{"compound": "AcCuF6", "space_group": "#166", "method": "vdW-DF2", "remark": "doubtful: it includes the strain energy of another functional's geometry", "ΔEf [eV per atom]": -3.05}
{"compound": "Pt3NiO8", "space_group": "#166", "system": "2D form, 1-layer", "method": "LDA", "remark": "doubtful: it includes the strain energy of another functional's geometry", "ΔEf [eV per atom]": -0.79}